{"formula": "zinc-blende aluminum monophosphide", "sg": "F-43m, cubic", "experimental value": "electron mobility 80 cm²/(V s) (zincblende, 300 K, high purity)", "xc": "PBEsol on HSE06 bands+SOC", "electron mobility averaged over all directions at 300 K [cm²/Vs]": 525.2, "Tr(μ_h)/3 at T = 300 K [cm²/Vs]": 96.91}
{"formula": "sphalerite zinc monoselenide", "case": "under biaxial strain of +1% in the (001) plane", "experimental value": "unstrained ZnSe (zincblende, F-43m): electron mobility 530 cm²/(V s) (298 K), hole mobility 28 cm²/(V s) (300 K, intrinsic)", "xc": "PBEsol on HSE06 bands+SOC", "electron mobility averaged over all directions at 300 K [cm²/Vs]": 778.5, "electron mobility at 300 K averaged over directions in the strained plane [cm²/Vs]": 778.1, "μ_e at 300 K (⊥ strained plane) [cm²/Vs]": 779.2, "Tr(μ_h)/3 at T = 300 K [cm²/Vs]": 82.76, "hole mobility at 300 K averaged over directions in the strained plane [cm²/Vs]": 73.98, "hole drift mobility perpendicular to the plane of strain (T = 300 K) [cm²/Vs]": 100.3}
{"formula": "zinc-blende boron nitride", "case": "under biaxial strain of +1% in the (001) plane", "experimental value": "BN (zincblende, F-43m): electron mobility 200 cm²/(V s) (n-type, highest achieved, donor density 6e16 cm-3); unstrained BN (cubic, F-43m): hole mobility 500 cm²/(V s) (300 K)", "xc": "PBEsol on HSE06 bands+SOC", "electron mobility averaged over all directions at 300 K [cm²/Vs]": 1090, "electron mobility at 300 K averaged over directions in the strained plane [cm²/Vs]": 1357, "μ_e at 300 K (⊥ strained plane) [cm²/Vs]": 554.4, "Tr(μ_h)/3 at T = 300 K [cm²/Vs]": 445.1, "hole mobility at 300 K averaged over directions in the strained plane [cm²/Vs]": 466.1, "hole drift mobility perpendicular to the plane of strain (T = 300 K) [cm²/Vs]": 403.1}
{"formula": "BAlP2", "sg": "R3m, rhombohedral", "xc": "PBEsol on HSE06 bands+SOC", "electron mobility averaged over all directions at 300 K [cm²/Vs]": 468.1, "basal-plane electron mobility at 300 K [cm²/Vs]": 399.8, "mobility of electrons parallel to the c axis at T = 300 K [cm²/Vs]": 604.5, "Tr(μ_h)/3 at T = 300 K [cm²/Vs]": 275.1, "in-plane (ab) hole mobility at 300 K [cm²/Vs]": 369.3, "hole mobility μ_h along [001] at 300 K [cm²/Vs]": 86.63}
{"formula": "B3N2P", "sg": "I-4m2, tetragonal", "case": "under biaxial strain of -2% in the (100) plane", "xc": "PBEsol on HSE06 bands+SOC", "electron mobility averaged over all directions at 300 K [cm²/Vs]": 690.2, "electron mobility at 300 K averaged over directions in the strained plane [cm²/Vs]": 570.5, "μ_e at 300 K (⊥ strained plane) [cm²/Vs]": 929.7, "hole mobility at 300 K averaged over directions in the strained plane [cm²/Vs]": 405.5}
{"formula": "Ca3BN3", "sg": "P4/mmm, tetragonal", "xc": "PBEsol on HSE06 bands+SOC", "electron mobility averaged over all directions at 300 K [cm²/Vs]": 109.0, "basal-plane electron mobility at 300 K [cm²/Vs]": 95.63, "mobility of electrons parallel to the c axis at T = 300 K [cm²/Vs]": 135.7, "electron mobility at 300 K averaged over directions in the strained plane [cm²/Vs]": 95.63, "μ_e at 300 K (⊥ strained plane) [cm²/Vs]": 135.7}
{"formula": "B4 zinc monoxide", "case": "under biaxial strain of +2.4% in the (0001) plane", "experimental value": "unstrained ZnO (adamantine, P63mc): electron mobility 200 cm²/(V s) (300 K, Hall mobility)", "xc": "PBEsol on HSE06 bands+SOC", "electron mobility averaged over all directions at 300 K [cm²/Vs]": 298.9, "electron mobility at 300 K averaged over directions in the strained plane [cm²/Vs]": 335.3, "μ_e at 300 K (⊥ strained plane) [cm²/Vs]": 226.0}
{"formula": "cubic dimagnesium silicide", "case": "uniaxial [001] strain of +1.5%", "experimental value": "unstrained Mg2Si (Fm-3m): electron mobility 400 cm²/(V s) (298 K); unstrained Mg2Si (antifluorite, Fm-3m): hole mobility 70 cm²/(V s) (298 K)", "xc": "PBEsol on HSE06 bands+SOC", "electron mobility averaged over all directions at 300 K [cm²/Vs]": 501.6, "longitudinal electron mobility (parallel to stress, 300 K) [cm²/Vs]": 594.4, "mean transverse electron mobility (⊥ to the loading axis, 300 K) [cm²/Vs]": 455.2, "Tr(μ_h)/3 at T = 300 K [cm²/Vs]": 185.4, "μ_p (∥ stress, 300 K) [cm²/Vs]": 166.1, "300 K mobility of holes averaged over directions perpendicular to the stress [cm²/Vs]": 195.1}
{"formula": "rutile GeO2", "sg": "P42/mnm", "case": "+4.5% biaxial strain in the (100) plane", "xc": "PBEsol on HSE06 bands+SOC", "electron mobility averaged over all directions at 300 K [cm²/Vs]": 506.3, "electron mobility at 300 K averaged over directions in the strained plane [cm²/Vs]": 553.0, "μ_e at 300 K (⊥ strained plane) [cm²/Vs]": 412.9}
{"formula": "ordered AlP0.5As0.5", "sg": "P3m1, trigonal", "case": "under biaxial strain of +3.6% in the (0001) plane", "xc": "PBEsol on HSE06 bands+SOC", "electron mobility averaged over all directions at 300 K [cm²/Vs]": 797.3, "electron mobility at 300 K averaged over directions in the strained plane [cm²/Vs]": 1066, "μ_e at 300 K (⊥ strained plane) [cm²/Vs]": 259.1, "Tr(μ_h)/3 at T = 300 K [cm²/Vs]": 233.7, "hole mobility at 300 K averaged over directions in the strained plane [cm²/Vs]": 130.7, "hole drift mobility perpendicular to the plane of strain (T = 300 K) [cm²/Vs]": 439.6}
{"formula": "gallium(III) antimonide-I", "case": "uniaxial [001] strain of +2%", "experimental value": "unstrained GaSb (ZnS type, F-43m): electron mobility 4000 cm²/(V s); unstrained GaSb (sphalerite, F-43m): hole mobility 1400 cm²/(V s) (298 K)", "xc": "PBEsol on HSE06 bands+SOC", "electron mobility averaged over all directions at 300 K [cm²/Vs]": 40550, "longitudinal electron mobility (parallel to stress, 300 K) [cm²/Vs]": 37360, "mean transverse electron mobility (⊥ to the loading axis, 300 K) [cm²/Vs]": 42140, "Tr(μ_h)/3 at T = 300 K [cm²/Vs]": 2135, "μ_p (∥ stress, 300 K) [cm²/Vs]": 1313, "300 K mobility of holes averaged over directions perpendicular to the stress [cm²/Vs]": 2547}
{"formula": "ordered In0.5Al0.5N", "sg": "P3m1, trigonal", "xc": "PBEsol on HSE06 bands+SOC", "electron mobility averaged over all directions at 300 K [cm²/Vs]": 883.9, "basal-plane electron mobility at 300 K [cm²/Vs]": 849.0, "mobility of electrons parallel to the c axis at T = 300 K [cm²/Vs]": 953.6, "Tr(μ_h)/3 at T = 300 K [cm²/Vs]": 35.16, "in-plane (ab) hole mobility at 300 K [cm²/Vs]": 44.75, "hole mobility μ_h along [001] at 300 K [cm²/Vs]": 15.96}
{"formula": "zinc-blende boron monoarsenide", "case": "under biaxial strain of -1.2% in the (001) plane", "xc": "PBEsol on HSE06 bands+SOC", "electron mobility averaged over all directions at 300 K [cm²/Vs]": 1619, "electron mobility at 300 K averaged over directions in the strained plane [cm²/Vs]": 1297, "μ_e at 300 K (⊥ strained plane) [cm²/Vs]": 2264, "Tr(μ_h)/3 at T = 300 K [cm²/Vs]": 4431, "hole mobility at 300 K averaged over directions in the strained plane [cm²/Vs]": 4320, "hole drift mobility perpendicular to the plane of strain (T = 300 K) [cm²/Vs]": 4654}
{"formula": "NaCl-type magnesium selenide", "xc": "PBEsol on HSE06 bands+SOC", "electron mobility averaged over all directions at 300 K [cm²/Vs]": 147.6, "Tr(μ_h)/3 at T = 300 K [cm²/Vs]": 23.92}
{"formula": "B2NP", "sg": "P3m1, trigonal", "case": "+1.8% [11-20]/[1-100] shear strain", "xc": "PBEsol on HSE06 bands+SOC", "remark": "doubtful", "electron mobility averaged over all directions at 300 K [cm²/Vs]": 457.6, "Tr(μ_h)/3 at T = 300 K [cm²/Vs]": 596.6}
{"formula": "cubic sodium monosulfide", "xc": "PBEsol on HSE06 bands+SOC", "electron mobility averaged over all directions at 300 K [cm²/Vs]": 84.58, "electron mobility at 300 K averaged over directions in the strained plane [cm²/Vs]": 84.58, "μ_e at 300 K (⊥ strained plane) [cm²/Vs]": 84.58}
{"formula": "GaAl2N3", "sg": "I4/mmm, tetragonal", "xc": "PBEsol on HSE06 bands+SOC", "electron mobility averaged over all directions at 300 K [cm²/Vs]": 317.6, "basal-plane electron mobility at 300 K [cm²/Vs]": 346.1, "mobility of electrons parallel to the c axis at T = 300 K [cm²/Vs]": 260.7, "Tr(μ_h)/3 at T = 300 K [cm²/Vs]": 140.8, "in-plane (ab) hole mobility at 300 K [cm²/Vs]": 125.7, "hole mobility μ_h along [001] at 300 K [cm²/Vs]": 171.1}
{"formula": "zinc-blende aluminium arsenide", "sg": "F-43m, cubic", "experimental value": "electron mobility 280 cm²/(V s) (300 K, Hall mobility, highest experimental value), hole mobility 100 cm²/(V s) (300 K)", "xc": "PBEsol on HSE06 bands+SOC", "electron mobility averaged over all directions at 300 K [cm²/Vs]": 460.1, "longitudinal electron mobility (parallel to stress, 300 K) [cm²/Vs]": 460.1, "mean transverse electron mobility (⊥ to the loading axis, 300 K) [cm²/Vs]": 460.1, "Tr(μ_h)/3 at T = 300 K [cm²/Vs]": 188.0, "μ_p (∥ stress, 300 K) [cm²/Vs]": 188.0, "300 K mobility of holes averaged over directions perpendicular to the stress [cm²/Vs]": 188.0}
{"formula": "AlSb", "sg": "F-43m", "case": "+5.4% shear strain between [001] and [110]", "experimental value": "unstrained AlSb (F-43m): electron mobility 200 cm²/(V s) (298 K); unstrained AlSb (cubic, F-43m): hole mobility 420 cm²/(V s) (300 K)", "xc": "PBEsol on HSE06 bands+SOC", "electron mobility averaged over all directions at 300 K [cm²/Vs]": 302.9, "Tr(μ_h)/3 at T = 300 K [cm²/Vs]": 1127}
{"formula": "TiSiC2", "sg": "P-4m2, tetragonal", "case": "under biaxial strain of +1% in the (110) plane", "xc": "PBEsol on HSE06 bands+SOC", "remark": "doubtful", "electron mobility averaged over all directions at 300 K [cm²/Vs]": 763.7, "electron mobility at 300 K averaged over directions in the strained plane [cm²/Vs]": 894.4, "μ_e at 300 K (⊥ strained plane) [cm²/Vs]": 502.4, "Tr(μ_h)/3 at T = 300 K [cm²/Vs]": 151.1, "hole mobility at 300 K averaged over directions in the strained plane [cm²/Vs]": 194.4, "hole drift mobility perpendicular to the plane of strain (T = 300 K) [cm²/Vs]": 64.65}
{"formula": "rock-salt SrS", "sg": "Fm-3m", "case": "+1.2% biaxial strain in the (001) plane", "xc": "PBEsol on HSE06 bands+SOC", "electron mobility averaged over all directions at 300 K [cm²/Vs]": 50.88, "electron mobility at 300 K averaged over directions in the strained plane [cm²/Vs]": 52.33, "μ_e at 300 K (⊥ strained plane) [cm²/Vs]": 47.98}
{"formula": "GaAlP2", "sg": "P3m1", "case": "+2% uniaxial strain along [0001]", "xc": "PBEsol on HSE06 bands+SOC", "electron mobility averaged over all directions at 300 K [cm²/Vs]": 402.8, "longitudinal electron mobility (parallel to stress, 300 K) [cm²/Vs]": 471.3, "mean transverse electron mobility (⊥ to the loading axis, 300 K) [cm²/Vs]": 368.5, "Tr(μ_h)/3 at T = 300 K [cm²/Vs]": 169.8, "μ_p (∥ stress, 300 K) [cm²/Vs]": 108.2, "300 K mobility of holes averaged over directions perpendicular to the stress [cm²/Vs]": 200.7}
{"formula": "AlBPSb", "sg": "P3m1", "case": "+2.4% uniaxial strain along [0001]", "xc": "PBEsol on HSE06 bands+SOC", "electron mobility averaged over all directions at 300 K [cm²/Vs]": 687.3, "longitudinal electron mobility (parallel to stress, 300 K) [cm²/Vs]": 932.7, "mean transverse electron mobility (⊥ to the loading axis, 300 K) [cm²/Vs]": 564.7, "Tr(μ_h)/3 at T = 300 K [cm²/Vs]": 1157, "μ_p (∥ stress, 300 K) [cm²/Vs]": 368.2, "300 K mobility of holes averaged over directions perpendicular to the stress [cm²/Vs]": 1552}
{"formula": "ZnBeSe2", "sg": "P3m1, trigonal", "xc": "PBEsol on HSE06 bands+SOC", "electron mobility averaged over all directions at 300 K [cm²/Vs]": 113.6, "basal-plane electron mobility at 300 K [cm²/Vs]": 113.8, "mobility of electrons parallel to the c axis at T = 300 K [cm²/Vs]": 113.2, "Tr(μ_h)/3 at T = 300 K [cm²/Vs]": 123.7, "in-plane (ab) hole mobility at 300 K [cm²/Vs]": 154.8, "hole mobility μ_h along [001] at 300 K [cm²/Vs]": 61.57}
{"formula": "ScInN2", "sg": "R3m", "case": "-0.8% biaxial strain in the (0001) plane", "xc": "PBEsol on HSE06 bands+SOC", "electron mobility averaged over all directions at 300 K [cm²/Vs]": 704.1, "electron mobility at 300 K averaged over directions in the strained plane [cm²/Vs]": 750.1, "μ_e at 300 K (⊥ strained plane) [cm²/Vs]": 612.1, "Tr(μ_h)/3 at T = 300 K [cm²/Vs]": 25.03, "hole mobility at 300 K averaged over directions in the strained plane [cm²/Vs]": 35.25, "hole drift mobility perpendicular to the plane of strain (T = 300 K) [cm²/Vs]": 4.599}
{"formula": "lithium zirconium nitride", "sg": "P-3m1, trigonal", "case": "under biaxial strain of +0.8% in the (0001) plane", "xc": "PBEsol on HSE06 bands+SOC", "electron mobility averaged over all directions at 300 K [cm²/Vs]": 31.88, "electron mobility at 300 K averaged over directions in the strained plane [cm²/Vs]": 44.37, "Tr(μ_h)/3 at T = 300 K [cm²/Vs]": 74.36, "hole mobility at 300 K averaged over directions in the strained plane [cm²/Vs]": 98.83, "hole drift mobility perpendicular to the plane of strain (T = 300 K) [cm²/Vs]": 25.41}
{"formula": "ordered Sc0.5Ga0.5N", "sg": "P3m1, trigonal", "case": "under biaxial strain of +2% in the (0001) plane", "xc": "PBEsol on HSE06 bands+SOC", "electron mobility averaged over all directions at 300 K [cm²/Vs]": 557.6, "electron mobility at 300 K averaged over directions in the strained plane [cm²/Vs]": 700.2, "μ_e at 300 K (⊥ strained plane) [cm²/Vs]": 272.5, "Tr(μ_h)/3 at T = 300 K [cm²/Vs]": 12.11, "hole mobility at 300 K averaged over directions in the strained plane [cm²/Vs]": 5.772, "hole drift mobility perpendicular to the plane of strain (T = 300 K) [cm²/Vs]": 24.80}
{"formula": "rock-salt calcium monoselenide", "sg": "Fm-3m, cubic", "case": "under 1.5 GPa", "xc": "PBEsol on HSE06 bands+SOC", "electron mobility averaged over all directions at 300 K [cm²/Vs]": 85.75, "Tr(μ_h)/3 at T = 300 K [cm²/Vs]": 52.03}
{"formula": "orthorhombic SiS2", "sg": "Ibam", "case": "+2.4% uniaxial strain along [100]", "xc": "PBEsol on HSE06 bands+SOC", "electron mobility averaged over all directions at 300 K [cm²/Vs]": 68.99, "longitudinal electron mobility (parallel to stress, 300 K) [cm²/Vs]": 83.06, "mean transverse electron mobility (⊥ to the loading axis, 300 K) [cm²/Vs]": 61.95, "Tr(μ_h)/3 at T = 300 K [cm²/Vs]": 27.84, "μ_p (∥ stress, 300 K) [cm²/Vs]": 35.80, "300 K mobility of holes averaged over directions perpendicular to the stress [cm²/Vs]": 23.86}
{"formula": "zinc-blende beryllium monosulfide", "xc": "PBEsol on HSE06 bands+SOC", "electron mobility averaged over all directions at 300 K [cm²/Vs]": 560.7, "Tr(μ_h)/3 at T = 300 K [cm²/Vs]": 153.6}
{"formula": "Al2AsSb", "sg": "P-4m2", "case": "+2% biaxial strain in the (001) plane", "xc": "PBEsol on HSE06 bands+SOC", "electron mobility averaged over all directions at 300 K [cm²/Vs]": 1365, "electron mobility at 300 K averaged over directions in the strained plane [cm²/Vs]": 1351, "μ_e at 300 K (⊥ strained plane) [cm²/Vs]": 1393, "hole drift mobility perpendicular to the plane of strain (T = 300 K) [cm²/Vs]": 361.6}
{"formula": "ordered ZnS0.5Se0.5", "sg": "P-4m2, tetragonal", "xc": "PBEsol on HSE06 bands+SOC", "electron mobility averaged over all directions at 300 K [cm²/Vs]": 544.6, "basal-plane electron mobility at 300 K [cm²/Vs]": 543.4, "mobility of electrons parallel to the c axis at T = 300 K [cm²/Vs]": 547.1, "electron mobility at 300 K averaged over directions in the strained plane [cm²/Vs]": 543.4, "μ_e at 300 K (⊥ strained plane) [cm²/Vs]": 547.1, "Tr(μ_h)/3 at T = 300 K [cm²/Vs]": 70.46}